Computed values

neutral H atom interacting with a neutral Kr atom in vacuum, lowest-energy electronic solution found, head-on encounter, energy as E$_{CM}$; scalar-relativistic Hartree-Fock (remark: not checked against measurements); distance of closest approach (at 1000 eV): 0.1728 Å; distance of closest approach (at 3000 eV): 0.0903 Å
dehydrated amorphous SiO$_2$ with strained, exposed Si sites and 1.4 free OH/nm², reacted AlEt3 (split into C4H10Al (on O) and C2H5 (on Si)), surface concentration Γ = 0.69 nm⁻²; r2SCAN on r2SCAN+rVV10 geometries (remark: one small patch, and a learned potential made the glass; the surface is metastable, as it has a lower form; other products may be lower); shift of the vacuum level by the adsorbate (relative to the adsorbate-free surface): -0.32 eV
non-crystalline In-Zn oxide of metal composition In:Zn = 1:1, Zn atom (bonded to 4 O; 3.79 Å from the defect) at interstitial H (charge -1; as H on metal; nearest metals Zn at 1.7 Å, In at 1.9 Å, Zn at 2.5 Å, Zn at 3.2 Å and In at 3.3 Å); HSE06 on r2SCAN geometries (remark: such values missed their lab check; a learned potential made the glass; usually not the lowest form at this charge); quadrupole coupling C_Q of ⁶⁷Zn: -22.8 MHz
titanium monosilicide (TiSi) [Pnma, orthorhombic], antisite mixing between the sublattices, S$_{LRO}$ = 0.50, versus 1 for the ordered crystal and 0 for random site occupancy, static ions, orientational average; r2SCAN + Kubo-Greenwood on PBEsol geometries (remark: not checked against measurements; run without spin, though such a defect may be magnetic; the lattice partly rebuilt itself on relaxing; a cell changed shape, which a film might not allow); residual resistivity: 193 μΩ cm
Mo(111) surface reaction Cp + O → cyclo[CCHCHCHCH] + OH (all species adsorbed); RPBE//rev-vdW-DF2 (remark: the barrier may be far too high, as the path may not begin at the reactant's lowest pose); activation barrier from the separately adsorbed reactants: 1.12 eV
amorphous In-Ga-Zn oxide (In:Ga:Zn = 1:3:2), O atom (bonded to 1 In, 1 Ga and 2 Zn; 3.32 Å from the defect) at interstitial H (charge +1; as a hydroxyl; nearest metals Zn at 2.2 Å, Zn at 2.4 Å, Ga at 2.4 Å, Zn at 2.5 Å and Zn at 2.5 Å); LAK on r2SCAN geometries (remark: such values missed their lab check; a learned potential made the glass); quadrupole coupling C_Q of ¹⁷O: -3.04 MHz
TaN [P-6m2], free-standing 2.16 nm thick (0001) film, 15 atomic layers, both faces Ta-terminated; r2SCAN (remark: magnetic here, unlike the bulk, perhaps spuriously; functionals differ widely on its moments; another spin state competes); largest atomic magnetic moment: 0.21 μB; lowest atomic magnetic moment (negative if opposed to the largest): 0.00 μB; net sum of the atomic magnetic moments (per 15-atom cell): 0.44 μB
β-silicon nitride, C-C pair (C$_{N}$–C$_{Si}$), charge 0, spin 1/2, on the N site with 3 Si at a mean 1.73 Å, about Cs symmetry, nucleus: N with 3 Si at 1.73 to 1.74 Å, 2.85 Å from the atom with the most spin, mean of 2 alike; r2SCAN on HSE06 geometries; quadrupole coupling eQVzz/h of ¹⁴N: -1.95 MHz; net spin on the atom (in its Voronoi cell): 0.055 electrons
wurtzite AlN with Si on 4.17% of the cation sites and C on 4.17% of the anion sites, stress-free, one quasi-random Al46Si2C2N46 cell, single domain; r2SCAN+rVV10 (remark: not checked against measurements); elastic constant C11: 410 GPa; elastic constant C12: 139 GPa; elastic constant C13: 106 GPa; elastic constant C33: 384 GPa; elastic constant C44: 123 GPa
reaction Ni(iPr-amd)2* → Ni(CH3CH(CH3)NC(CH3)NC(CH3)CH3)(iPr-amd)* + H* on Al/Ni-terminated NiAl(110), iPr-amd: N,N'-diisopropylacetamidinate; harmonic transition-state theory on optB88-vdW//rev-vdW-DF2 (remark: the same calculation in rev-vdW-DF2 missed its lab check on barriers); log10 of the forward rate constant in s⁻¹ (200 °C): 2.6; log10 of the forward rate constant in s⁻¹ (300 °C): 4.5; log10 of the forward rate constant in s⁻¹ (400 °C): 5.9; log10 of the backward rate constant in s⁻¹ (300 °C, per site at unit coverages): -0.2; log10 of the reaction probability per collision from the gas (300 °C): 0.0
GeH$_4$/α-Al$_2$O$_3$(0001) adsorption system, bare surface, adsorbed without dissociation, 0.73/nm²; RPBE-D3//r2SCAN+rVV10 (remark: not checked against measurements); adsorption energy (negative if bound): -0.49 eV
AlCl3 adsorbed on a bare CoSi2(111) slab with a Si-Co-Si surface trilayer, non-dissociative adsorption, θ = 0.91 nm⁻²; rev-vdW-DF2 (remark: not checked against measurements); adsorption energy (against half a free Al2Cl6 molecule): -0.90 eV
gas-phase reaction NbF4Cl → NbF4 + Cl; PBE0-D3(BJ); Nb-Cl distance to the leaving ligand in the reactant: 2.256 Å; total Wiberg-Mayer bond order to the leaving ligand: 1.06; relaxed force constant of the bond that breaks: 266 N/m; Bader charge on the leaving ligand in the reactant: -0.49 e; electronic dissociation energy to unrelaxed fragments: 442 kJ/mol
polar orthorhombic (Pca21) Hf0.5Zr0.5O2 with Sn on 6.25% of the cation sites, stress-free, one quasi-random Hf15Zr15Sn2O64 cell, lowest unconstrained path found for polarization reversal in 32 formula units; HSE06 on r2SCAN+rVV10 geometries; theoretical band gap (at the transition state): 5.48 eV
SiFI2(ads) → SiI2(ads) + F(ads) on C54-TiSi2(131) (Si/Ti termination, a < b < c); rev-vdW-DF2 (remark: the barrier may be far too high, as the path may not begin at the reactant's lowest pose; further bonds break past the saddle); F-Si distance in the transition state (breaking bond): 2.47 Å; magnitude of the transition state's imaginary frequency (rigid slab): 102 cm-1; net Bader charge on the adsorbate in the transition state: -0.93 e; zero-point correction to the forward barrier: -0.02 eV
wurtzite GaN with Hf on 18.8% of the cation sites and compensating vacancies on 6.25% of the cation sites, stress-free, one quasi-random Ga36Hf9N48 cell, single domain; r2SCAN (remark: not checked against measurements); elastic constant C11: 282 GPa; elastic constant C12: 124 GPa; elastic constant C13: 104 GPa; elastic constant C33: 226 GPa; elastic constant C44: 76 GPa
dissociation of adsorbed CH$_2$CCHCH into adsorbed CH$_2$CCHC and H on Ir(111); harmonic transition-state theory on r2SCAN+rVV10//rev-vdW-DF2 (remark: the same calculation in rev-vdW-DF2 missed its lab check on barriers); log10 of the forward rate constant in s⁻¹ (200 °C): 9.3; log10 of the forward rate constant in s⁻¹ (300 °C): 10.0; log10 of the forward rate constant in s⁻¹ (400 °C): 10.4; log10 of the backward rate constant in s⁻¹ (300 °C, per site at unit coverages): 8.7
Mg-Mo co-doped wurtzite GaN with 12.5% Mg and 4.17% Mo on the cation sites, zero stress, one Ga$_{40}$Mg$_6$Mo$_2$N$_{48}$ special quasirandom structure (SQS); PBEsol (remark: the same calculation in r2SCAN+rVV10 missed its lab check); optical permittivity perpendicular to c: 6.35; optical permittivity along c: 6.71
HfAl$_2$O$_5$ in the amorphous state, reaction Al-O + NH3 → Al-NH2 + H-O of one molecule with one Al-O bond, min. found across such bonds; rev-vdW-DF2 on r2SCAN+rVV10 geometries (remark: barely checked against measurements; a learned potential made the glass; probably about 0.2 eV too low, to judge by coupled cluster on molecules; the search is unsure in glasses with a metal; includes a lasting rearrangement of the glass); transition-state energy (relative to the free gas and the empty glass): 0.89 eV
stack of α-In2Se3-type In2S3 (fourfold side down), α-In2Se3-type In2S3 (fourfold side up) and α-In2Se3-type In2S3 (fourfold side down) (bottom to top) in AbBcA BaCcB CaAbC stacking, registry given bottom first, anions in caps; r2SCAN+rVV10 (remark: not checked against measurements); share of the conduction band minimum on layer 2 from the bottom: 44 %; share of the conduction band minimum on layer 3 from the bottom: 46 %
Ta substituting for one Rh atom at a depth of 0.2 Å in Al/Rh-terminated RhAl(110); r2SCAN+rVV10 on rescaled rev-vdW-DF2 geometries (remark: the same calculation in rev-vdW-DF2 missed its lab check on pure metals); substitution energy (Ta taken from solid Ta, Rh returned to solid Rh): 2.94 eV; segregation energy (from the like site 4.3 Å deep, negative if this site is favored): -0.87 eV
HI adsorbate on the Al termination of θ-CuAl$_2$(001) with an existing fluorine adlayer of 10.9 atoms nm⁻², surface cell area 1.46 nm²; r2SCAN+rVV10//rev-vdW-DF2 (remark: the same calculation in rev-vdW-DF2 missed its lab check on clean surfaces; the surface itself rearranges; the layer rearranges into a lower form than its reference; an adsorbed state may be short-lived; the search may have missed a lower arrangement of the layer; may include a further rebuilding of the surface); change in adsorption energy from the clean surface (positive if weaker): 0.28 eV
reduced-density amorphous InGaZnO$_4$ (ρ = 5.24 g cm⁻³), O atom (neighbours Ga at 1.86 Å (which has 4 O), Ga at 2.02 Å (5 O), In at 2.24 Å (6 O), In at 2.37 Å (5 O); 3.37 Å from the defect) at an O vacancy (charge 0; the missing O was bonded to 2 Ga and 1 Zn; nearest metals Zn at 1.5 Å, Ga at 1.5 Å, Ga at 2.6 Å, In at 3.3 Å and In at 3.8 Å); LAK ΔSCF on r2SCAN geometries (remark: not checked against measurements; a learned potential made the glass; includes a lasting rearrangement of the glass); core-level O 1s binding-energy shift (relative to its element's mean in the defect-free film): -0.12 eV
Sc-Pt-In compound ScPt$_2$In [Fm$\bar{3}$m, cubic], at the r2SCAN equilibrium geometry; r2SCAN with spin–orbit coupling (remark: the lattice has imaginary phonons at 295 K in one or more functionals); product ρλ of resistivity and mean free path (constant mean free path): 10.1 ×10⁻¹⁶ Ω m²